Be2Ge2P3Sb (C2) by TASK → average electron effective mass 0.39 mₑ